Calculated properties

V2Rh3Ir3 [Pmmm] by r²SCAN -> interband ε2 (0.5 eV) 41, interband ε2 (0.75 eV) 61, interband ε2 (1 eV) 76, interband ε2 (1.25 eV) 71, interband ε2 (1.5 eV) 67, interband ε2 (2 eV) 59
CaMgZnIn [F-43m, no. 216] by r²SCAN -> interband ε2 (0.5 eV) 17, interband ε2 (0.75 eV) 35, interband ε2 (1 eV) 47, interband ε2 (1.25 eV) 58, interband ε2 (1.5 eV) 31, interband ε2 (2 eV) 15
BaCa2Cu [Cmcm, no. 63] by r²SCAN -> interband ε2 (0.5 eV) 74, interband ε2 (0.75 eV) 41, interband ε2 (1 eV) 28, interband ε2 (1.25 eV) 21, interband ε2 (1.5 eV) 15, interband ε2 (2 eV) 7.3
LaTi2Ir2 [I4/mmm] by r²SCAN -> interband ε2 (3 eV) 15, interband ε2 (5 eV) 13